Calculated properties

Task: estimate the DFT (PBEsol) result for interstitial O in a stack with an a-HfO2 dielectric, TiN(111) top and bottom electrodes and 5.2 extra O per nm² (interface 1, 1.3 Å from the electrode's surface plane, 8.6×10¹³ /cm²) (remark: one site in one model; the defect moves or rebonds away from this site; includes a wider rearrangement of the stack; the oxide holds a little charge at the Fermi level; only its sign was checked against measurements).
Answer: ΔΦe, positive for increasing effective work function 0.33 eV